- hexagonal titanium(IV) selenide (P6₃/mmc, #194), freestanding sheet, 3 layers thick: r2SCAN+D3(BJ) (remark: doubtful) E_vac − EF 5.51 eV